DFT results

At the GGA-PBEsol level, Mg7Pb in P-6m2 shows a B_0 of 39 GPa.

According to HSE06 hybrid DFT, TiFePt2 in I4/mmm has a B_0 of 213 GPa.

At the r2SCAN meta-GGA level, MgSc2Rh in P4/mmm shows a B_0 of 71 GPa.

According to GGA-PBEsol, Ti2Au4Cd3 in P-3m1 has a B_0 of 130 GPa.